Calculated properties

α-quartz SiO2(0001) with a geminal silanol density of 9.7 nm⁻², etch step (*O)Si(OH)3 + H2O(g) → *OH + Si(OH)4(g) (H2O breaking the last Si-O back bond, with a neighbouring group of the surface as the proton's relay; once the site has reacted with 1 H2O), simulation box with 1.44 nm² in-plane area
functional: r2SCAN+rVV10
Si-O distance at the transition state (a bond that the reaction forms): 1.74 Å
O-H distance at the transition state (a bond that the reaction forms, shorter of two): 1.07 Å
O-H distance at the transition state (a bond that the reaction forms, longer of two): 1.48 Å
O-H distance at the transition state (a bond that the reaction breaks, shorter of two): 1.06 Å
O-H distance at the transition state (a bond that the reaction breaks, longer of two): 1.42 Å
scissile Si–O bond length in the transition structure: 1.85 Å